First-principles data

crystal	space group	case	functional	remark	result
Pt10InGa5	P2/m	-	HSE06	-	density of states within about 0.4 eV of the Fermi energy 0.224 states/eV per atom; energy of mixing ΔE_mix (reference states: Pt5Ga3 and Pt5In3, both in space group Pbam) 18.72 meV atom⁻¹
Ba2GaTe4	P21/m	P substituting for Te (site 2 of 3), 1 in 16	rev-vdW-DF2	doubtful: the k-mesh, or the interpolation on it, may be too coarse	density of states within about 0.4 eV of the Fermi energy 0.386 states/eV per atom
Cu2GaAlO4	Pmma	neutral Ga-on-Cu antisite (site 2 of 2), 32-atom cell, from the pure elements	BEEF-vdW	doubtful: it includes the strain energy of another functional's geometry	defect formation energy 0.59 eV
Zr2Ta4C5Si	No. 6	N(i)^{0} center, supercell of 24 atoms	r2SCAN	-	displacement d_max of the most displaced host atom 0.129 angstrom